- Al₃Pt₄La in R3̄m: HISS lowest zone-center optical phonon frequency (negative if imaginary) 70.04 1/cm
- ZrPd3Au2 in Cmmm, -2% biaxial strain in the (001) plane: HSE06 lowest zone-center optical phonon frequency (negative if imaginary) 82.98 1/cm